First-principles data

The reaction MoOCl3* + H2 → MoHCl3(OH)* on TiN(111) with a full O overlayer on the next-layer N sites, a third of it H-terminated, carrying O-MoOCl$_{3}$* from MoOCl$_{4}$ + O-H* → O-MoOCl$_{3}$* + HCl (simulation cell cross-section 0.93 nm²) was studied in rev-vdW-DF2//r²SCAN+rVV10 (remark: not checked against measurements; other bonds change too; the precursor's own reaction is doubtful), where its activation energy E$_{a}$ referenced to the adsorbed state equals 1.54 eV, its apparent activation energy relative to the separated reactants equals 1.45 eV and its annealed-surface reaction energy, separated reactants to adsorbed products equals 0.29 eV.
The reaction Ru(chd)(CO)2* + H2 → RuH(CO)2(chd·H)* (and then RuC8H10O2 leaves to the gas) on amorphous Ta2O5 with 4.7 OH per nm², carrying the product of Ru(chd)(CO)3 → Ru(chd)(CO)2* + CO (1.27 nm² cell) was studied in ωB97M-V//r²SCAN+rVV10 (remark: not checked against measurements; a higher saddle may lie on the way; a lower path may exist; one patch of a glass that a learned potential made; the precursor's own reaction is doubtful; the saddle may be that of another motion; the slab has a lower form), where its activation energy E$_{a}$ referenced to the adsorbed state equals 0.84 eV and its apparent activation energy relative to the separated reactants equals 0.73 eV.
The reaction MoO2Cl2 → MoO2Cl* + Cl* at a full inhibitor layer of pyridine (bound by pyridine → C5H4N* + ½ H2; 4.6 per nm²) on clean molybdenum (110) surface (simulation cell cross-section 1.54 nm²) was studied in r²SCAN+rVV10 (remark: not checked against measurements; the adsorbed precursor is ionized, so this holds only at about one per cell), where its activation energy E$_{a}$ referenced to the adsorbed state equals 0.84 eV.
The reaction O-H* + Hf(OtBu)4 → O-Hf(OtBu)3* + tBuOH (Hf(OtBu)4 = tetrakis(tert-butoxo)hafnium) at a full inhibitor layer of (dimethylamino)trimethylsilane (bound by SiMe3(NMe2) + H* → SiC3H9* + C2H7N; 2.5 per nm²) on amorphous HfO$_{2}$ surface with an OH density of 6.7 nm⁻² (simulation cell cross-section 1.19 nm²) was studied in optB88-vdW//r²SCAN+rVV10 (remark: not checked against measurements; a surface atom is drawn up, over an unknown barrier; an unconfirmed saddle; crowded by its periodic images; one patch of a glass that a learned potential made; the top may be a constrained point on the way into the layer), where its activation energy E$_{a}$ referenced to the adsorbed state equals 1.42 eV.
Within rev-vdW-DF2//r²SCAN+rVV10, the reaction [C2H3O2]* + WF6 → F* + [C2H3O2]WF5* at a full inhibitor layer of acetic acid (bound by AcOH → C2H3O2* + ½ H2; 7.4 per nm²), less one molecule per cell, on clean tungsten (110) surface (simulation cell cross-section 1.48 nm²) (remark: not checked against measurements; a higher saddle may lie on the way; an unconfirmed saddle; the adsorbed precursor is ionized, so this holds only at about one per cell) is found to have an activation energy E$_{a}$ referenced to the adsorbed state of 3.05 eV.
The reaction C8H18O3P* → C8H17* + HO3P* at a full inhibitor layer of octylphosphonic acid (bound by OctPO3H2 → PC8H18O3* + ½ H2; 5.7 per nm²) on bare Ru(0001) (1.57 nm² cell) was studied in RPBE//r²SCAN+rVV10 (remark: r2SCAN+rVV10 missed its lab check on layers' densities and losses), where its ΔE‡ equals 3.00 eV.
The reaction Ge-H* + RuO4 → Ge-(RuO4·H)* on Si0.5Ge0.5(100)-(2×1), with one H on each dimer atom (1.22 nm² cell) was studied in HSE06-D3(BJ)//r²SCAN+rVV10 (remark: r2SCAN+rVV10 missed its lab check on barriers; a lower, reacted state exists; one random arrangement of the alloy), where its activation energy E$_{a}$ referenced to the adsorbed state equals 0.04 eV.
Within ωB97M-V//r²SCAN+rVV10, the reaction O-H* + Mn(iPr-amd)2 → O-Mn(iPr-amd)* + HiPr-amd (Mn(iPr-amd)2 = bis(N,N'-diisopropylacetamidinato)manganese) at a full inhibitor layer of (dimethylamino)trimethylsilane (bound by SiMe3(NMe2) + H* → SiC3H9* + C2H7N; 2.8 per nm²), less one molecule per cell, on amorphous SiO$_{2}$ surface with an OH density of 4.1 nm⁻² (simulation cell cross-section 1.45 nm²) (remark: not checked against measurements; crowded by its periodic images; one patch of a glass that a learned potential made; the slab has a lower form) is found to have an activation energy E$_{a}$ referenced to the adsorbed state of 0.49 eV.